Crystal  Symmetry  Case  Theory  Remark  Result
reaction Al(CH3CH(CH2)CH3)2(hfac)* → Al(CH3CH(CH2)CH3)2* + hfac* on Al/Cu-terminated η2-CuAl(001) (axes b < c < a)  -  hfac: hexafluoroacetylacetonate  harmonic transition-state theory on optB88-vdW//rev-vdW-DF2  the same calculation in rev-vdW-DF2 missed its lab check on barriers; only an estimate, as no saddle converged  log10 of the rate constant of the forward reaction in s⁻¹ at 200 °C -0.2; log10 of the rate constant of the forward reaction in s⁻¹ at 300 °C 2.2; log10 of the rate constant of the forward reaction in s⁻¹ at 400 °C 3.9; log10 of the reverse reaction rate per site in s⁻¹ at unit coverages and 300 °C 7.7; common logarithm of the reaction probability per molecule striking the surface from the gas at 300 °C 0.0
B1 magnesium oxide  -  N_{O}-N_{O}, in its lowest form at each charge  r²SCAN  not checked against measurements  (3+/2+) thermodynamic transition level above the valence band edge 0.55 eV; pressure coefficient of the (+3/+2) transition level relative to the valence band maximum -47 meV/GPa; pressure derivative of the (+3/+2) level depth below the conduction-band minimum 109 meV/GPa
amorphous gallium zinc oxide with an atomic Ga:Zn ratio of 2:1  -  O atom (bonded to 2 Ga and 1 Zn; 3.19 Å from the defect) at interstitial H (charge -1; as H on metal; nearest metals Ga at 1.6 Å, Ga at 3.3 Å, Ga at 3.4 Å, Ga at 3.5 Å and Ga at 3.5 Å)  HSE06 on r2SCAN geometries  such values missed their lab check; a learned potential made the glass; usually not the lowest form at this charge; the sign means little, as η is near 1  ¹⁷O quadrupole coupling C_Q (eQV_zz/h) 5.02 MHz
ligand redistribution WH3(O)Cl(g) + AlH3(g) → WH4(O)(g) + AlH2Cl(g)  -  -  ωB97X-D3(BJ)  -  bond length r(W–Cl) (reactant 1, reacting bond) 2.27 Å; Mayer bond order in reactant 1 of the W–Cl bond involved in the reaction 1.09; atomic charge of W in the first reactant from Hirshfeld population analysis 0.56 e; R_Al–H (reacting bond in reactant 2) 1.59 Å; MBO of the reacting Al–H bond in reactant 2 0.95; Hirshfeld atomic charge q(Al) in the second reactant 0.49 e
AlClI2* → AlI2* + Cl* on the Al-terminated D0₂₃ ZrAl3(110) surface  -  -  optB88-vdW//rev-vdW-DF2  this method puts whole depositions too far uphill  ΔrE for separately adsorbed species -0.07 eV
As at the Σ5 (310)[001] symmetric tilt grain boundary in fcc Cu  -  one solute atom per 0.81 nm²  GGA-PBEsol  only its sign in r2SCAN was checked against measurements  Rice-Wang change in work of separation per solute atom, solute at its most stable site on either fracture surface (negative if embrittling) -1.09 eV
a-In–Ga–Zn–O with cation ratio In:Ga:Zn = 1:3:6  -  Zn atom (with a share of the trapped electrons; neighbours O at 1.85, 1.85 and 1.99 Å; nearest metal Ga at 2.83 Å; 2.65 Å from the defect) at an O vacancy (charge 0; the missing O was bonded to 4 Zn; nearest metals Zn at 1.6 Å, Zn at 1.8 Å, Zn at 1.9 Å, Zn at 2.6 Å and Ga at 3.5 Å)  r²SCAN  not checked against measurements; a learned potential made the glass; with the core hole its sign may differ  initial-state Zn 1s core-level shift (CLS) from the mean Zn binding energy in the defect-free film 0.71 eV; Zn 1s BE shift (initial state only, same atom, defective minus pristine) 0.65 eV
Sb-substituted 2H-MoS2 (P63/mmc, 2.08% of S replaced, N_Sb = 7.7×10²⁰ cm⁻³)  -  bulk layered crystal, periodic array of neutral dopants, at the undoped r2SCAN+rVV10 lattice, no spin-orbit coupling  TASK on r2SCAN+rVV10 geometries  not checked against measurements  band velocity renormalization v/v_undoped at the Fermi surface (corrected for Brillouin-zone folding) 0.85; band-unfolding weight on the Fermi surface 77 %; contribution of antimony orbitals to the band on the Fermi surface (FS) 6.4 %; Fermi-surface band character from the original atom on the dopant site, before substitution 0.7 %
Si dangling bond (backed by two Si and one O) with added S near the interface of SiO2 on Si0.75Ge0.25(001) strained to Si  -  0.8 Å into the Si0.75Ge0.25 from interface 2  HSE  one site in one model; a lower structure may be missing; the passivant also bonds to other atoms; this method missed its lab check  +1/-1 trap level above the Si0.75Ge0.25 valence band edge 0.39 eV
Si–N bond scission by NH4⁺/HF2⁻ in water for the Si(NHSiH3)F2-NHSiH3 cluster model of silicon nitride  -  3 further explicit waters, etchant at 1 mol/L, its parts already together, associative path  ωB97M-V/SMD//B3LYP-D4  this method missed its lab check  ΔE(IM3, adduct) relative to separated reactants -113.9 kJ mol⁻¹; ΔE(INT4, adduct) vs. separated reactants -115.2 kJ mol⁻¹; ΔE_elec of TS4 (Si–N cleavage) vs. separated reactants -93.4 kJ mol⁻¹; electronic energy of the product complex relative to the isolated reactants -115.7 kJ mol⁻¹
rutile germanium dioxide  P4_2/mnm  point defect N_{i}  HSE  -  nearest-neighbour N–O distance, charge state +3 1.38 Å
zinc blende GaN with Sr on 25% of the cation sites and Ti on 25% of the cation sites  -  stress-free, one quasi-random Ga24Sr12Ti12N48 cell  r2SCAN+rVV10  not checked against measurements  E − Ewz 134.5 meV per formula unit
gaseous CF3CH=CF2  -  name: 1,1,3,3,3-pentafluoropropene  binary-encounter-Bethe (BEB) theory on G0W0 levels//ωB97X-D3(BJ)  this method missed its lab check  maximum total electron-impact ionization cross section 10.7 Å²
cubic zinc-blende BeO with 50% of the cations substituted by Mg  -  stress-free, one quasi-random Be24Mg24O48 cell  HSE06 on r2SCAN+rVV10 geometries  not checked against measurements  valence band top measured from that of the wurtzite phase, using anion alignment -0.22 eV; CBM offset from the wurtzite phase with alignment at the anions -0.14 eV
OH⁻-mediated Si–N bond scission in the SiCN model cluster SiF3-NHCH3 in water  -  3 further explicit waters, etchant at 1 mol/L, a second alternative to the lowest path found, associative path  DLPNO-CCSD(T)/CBS//B3LYP-D4 plus ωB97M-V/SMD solvation  this method missed its lab check; ωB97M-V's Si-N barriers are far below those from measured etch rates  activation free energy at 25 °C (largest rise from the reactants or any earlier minimum) 44.3 kJ mol⁻¹
Lu-doped antipolar orthorhombic Pbca Hf0.5Zr0.5O2 with 6.25% Lu on the cation sites and 1.56% charge-compensating O vacancies on the O sites  -  clamped to the polar phase's (001) plane at -2% biaxial strain, in its own lowest orientation, one quasi-random Hf15Zr15Lu2O63 cell  r2SCAN+rVV10  -  effective coordination number of O 3.4; average bond length lav of O 2.140 Å
Cl elimination from adsorbed SiCl4 to adsorbed SiCl3 on Si-terminated IrSi(011) (lattice axes b < a < c) carrying 7.6 preadsorbed Si/nm²  -  1.57 nm² cell  RPBE//rev-vdW-DF2  the saddle is mainly another motion than the bond's breaking; it binds differently on the clean surface  transition-state energy relative to that on the clean surface, both referenced to the gas phase -0.40 eV
gas-phase ligand exchange Ir(EtCp)(CO)2 + AlH3 → IrH(CO)2 + AlH2(EtCp)  -  -  transition-state theory with Eckart tunneling on ωB97M-V//ωB97X-D3(BJ)  not checked against measurements; in ωB97M-V at 300 °C it's limited by the products' separation, so only an upper bound; one step's saddle wasn't found in DFT  log10(k∞/k_coll) at 100 °C -14.2; log10(k∞/k_coll) at 200 °C -10.7; log10(k∞/k_coll) at 300 °C -8.6; log10(k∞/k_coll) at 400 °C -7.6
a-In–Ga–Zn–O with cation ratio In:Ga:Zn = 3:1:2  -  In atom (bonded to 7 O; to 6 O without the defect; 3.12 Å from the defect) at interstitial H (charge -1; as a hydroxyl; nearest metals Zn at 2.6 Å, In at 2.8 Å, Ga at 2.8 Å, In at 2.8 Å and Zn at 2.9 Å)  LAK on r2SCAN geometries  such values missed their lab check, which had only other elements; a learned potential made the glass; it may ionize in a larger cell; metals trap two of the electrons, and in HSE06 such forms are almost never as stable as charge +1; the sign means little, as η is near 1  ¹¹⁵In quadrupole coupling C_Q (eQV_zz/h) 209 MHz
the aqueous equilibrium [Fe(C3H4N2)2(H2O)4]³⁺ + C3H4N2 ⇌ [Fe(C3H4N2)3(H2O)3]³⁺ + H2O  -  ligand, in any protonation state: imidazole  ωB97M-V/C-PCM//B3LYP-D4 with no outer waters  the same calculation in ωB97M-V/SMD missed its lab check  log10 of the stability constant at 25 °C 7.6
splitting of surface-bound AlI3 into surface-bound AlI2 and I on the Al/Ir-terminated (110) face of IrAl already carrying 2.9 CH2CHCH2 adsorbates per square nanometer  -  1.02 nm² cell  rev-vdW-DF2  this method missed its lab check on clean surfaces' barriers; the saddle has no imaginary mode on a rigid slab  activation energy from the adsorbed reactant 0.27 eV; transition-state energy relative to the gas-phase reactant -2.30 eV; transition-state energy relative to that on the clean surface, both referenced to the gas phase 0.93 eV
the reaction N2H4* → 2 NH2* on Rh(211) precovered with 1.7 hfac per nm²  -  1.78 nm² cell, hfac: hexafluoroacetylacetonate  optB88-vdW//rev-vdW-DF2  the same calculation in rev-vdW-DF2 missed its lab check on clean surfaces' barriers; the layer has a lower arrangement that the search missed; the search may have missed a lower arrangement of the layer; any barrier to entering the layer is left out  transition-state energy relative to the gas-phase reactant -1.90 eV
the product complex of the gas-phase ligand exchange MoOCl4 + Al(N(CH3)2)3 → MoO(N(CH3)2)Cl3 + Al(N(CH3)2)2Cl  -  singlet  ωB97X-D3(BJ)  -  Al-Cl bond distance (bond that forms during the reaction) 2.31 Å; Mayer bond index of the Al-Cl bond that the reaction creates 0.57
NiAl  Pm-3m  Cd migration by the vacancy mechanism, on Ni's site, paired with a vacancy of Ni  optB86b-vdW on r2SCAN geometries  the same calculation in r2SCAN missed its lab check; an upper bound  extrinsic diffusion activation energy (fixed vacancy concentration) 2.37 eV
amorphous In-Ga-Zn oxide (In:Ga:Zn = 1:3:2)  -  Ga atom (neighbours O at 1.86, 1.87 and 1.89 Å; H at 1.53 Å; nearest metal Zn at 2.86 Å; 1.53 Å from the defect) at an O vacancy holding one H (charge -1; as H on metal; the missing O was bonded to 2 Ga and 1 Zn; nearest metals Ga at 1.6 Å, Zn at 1.7 Å, Ga at 1.9 Å, Ga at 2.9 Å and Zn at 3.4 Å)  r²SCAN  not checked against measurements; a learned potential made the glass; it may ionize in a larger cell; metals trap two of the electrons, and in HSE06 such forms are almost never as stable as charge +1; without the cell's charged background, about 0.2 eV higher per unit of positive charge; with the core hole its sign may differ  initial-state Ga 1s core-level shift (CLS) from the mean Ga binding energy in the defect-free film -0.07 eV; Ga 1s BE shift (initial state only, same atom, defective minus pristine) -0.27 eV
rutile-structured TiO2 with W-for-Ti substitutions and Ti vacancies (2 and 1, respectively, per 16 f.u.)  -  lowest arrangement found, stress-free, space group Fmmm, the ideal rutile cell's axes a ≤ b  r2SCAN+rVV10  this method missed its lab check; functionals disagree on whether it's polar; undoped rutile TiO2 comes out much too soft  a-axis soft-mode frequency 57 1/cm; soft-mode wavenumber along b 57 1/cm; c-axis soft-mode frequency 57 1/cm; fractional soft-mode contribution to ε_ion along a 0.16; fraction of the b-axis ionic permittivity due to the soft mode 0.16; soft-mode fraction of the ionic dielectric constant along c 0.66
oxygen monovacancy in the near-interface region of HfO2/SiO2 on (001) Si0.5Ge0.5 under Si-matched in-plane strain  -  0.3 Å into the Si0.5Ge0.5 from interface 1, the upper (001) face of Si0.5Ge0.5 against SiO2, total charge 0, reaction: Si-Si + HF → Si-F + H-Si  RPBE  one path at one site in one model; an end point may not be fully relaxed; more than one step, with one saddle converged; the path dips below its start; not checked against measurements  forward energy barrier 0.90 eV
bare Ta(110) slab  -  surface Ta atom (bonded to 10 Ta, and to C and O of the adsorbate; 0.1 Å above the adsorbate-free surface's top heavy atom) beside intact adsorbed HCOOH, coverage 0.81 per nm²  PBEsol ΔSCF on r2SCAN+rVV10 geometries  -  Ta 4f7/2 core-level binding energy relative to EF (calibrated against one experimental peak) 22.13 eV; Ta 4f7/2 core-level shift with respect to the substrate line 0.56 eV
gaseous FeCl2(CO)2  -  name: dicarbonyldichloroiron  G0W0@ωB97X-D3(BJ)//ωB97X-D3(BJ)  not checked against measurements  binding energy of occupied level 19, counted from the highest, with levels of like energy grouped 18.1 eV; binding energy of occupied level 20, counted from the highest, with levels of like energy grouped 20.9 eV; binding energy of occupied level 21, counted from the highest, with levels of like energy grouped 24.0 eV; binding energy of occupied level 22, counted from the highest, with levels of like energy grouped 37.2 eV
Ga2O3 (amorphous)  -  O atom (neighbours Ga at 1.81 Å (which has 4 O), Ga at 1.92 Å (5 O), Ga at 2.09 Å (4 O); 2.53 Å from the defect) at an O vacancy with one H 3.0 Å away (charge -1; as H on metal; the missing O was bonded to 3 Ga; the metals nearest to the vacant site are Ga at 1.0 Å, Ga at 1.8 Å, Ga at 2.5 Å, Ga at 3.0 Å and Ga at 3.2 Å)  r²SCAN  not checked against measurements; a learned potential made the glass; metals trap two of the electrons; includes a lasting rearrangement of the glass; without the cell's charged background, about 0.2 eV higher per unit of positive charge; with the core hole its sign may differ  initial-state O 1s core-level shift (CLS) from the mean O binding energy in the defect-free film -0.99 eV; O 1s BE shift (initial state only, same atom, defective minus pristine) -1.18 eV
H3PO4-mediated aqueous-phase hydrolysis of the Si–N linkage in SiH-NH at one vertex of a cage-like silicon nitride cluster, Si4(NH)6, carrying H at its other vertices  -  3 further explicit waters, etchant at 1 mol/L, associative path  ωB97M-V/SMD//B3LYP-D4  this method missed its lab check; rough, as its top isn't a saddle; ωB97M-V's Si-N barriers are far below those from measured etch rates  gas-phase electronic component of the free-energy barrier at 25 °C 39.5 kJ mol⁻¹; contribution of implicit solvation to the free energy of activation at 25 °C -33.5 kJ mol⁻¹; zero-point vibrational energy (ZPVE) contribution to the Gibbs energy of activation at 25 °C 2.2 kJ mol⁻¹; thermal enthalpy correction to ΔG‡ (excluding ZPE) at 25 °C -3.8 kJ mol⁻¹; entropic contribution (−TΔS‡) to the Gibbs free energy of activation at 25 °C 8.1 kJ mol⁻¹
additional C atom in a-TaN  -  in one cell, at the highest saddle of the easiest endless path, with nearby atoms N 1.37, Ta 2.04, Ta 2.26, Ta 2.27 Å away, without zero-point energy  PBEsol on rescaled r2SCAN geometries  not checked against measurements; a most stable site has a host atom moved to another place, and a lower one may have been missed; an unconverged hop may be higher; for H in metallic glasses such barriers are mostly above the measured ones; a learned potential made the glass  Ea for diffusion 4.28 eV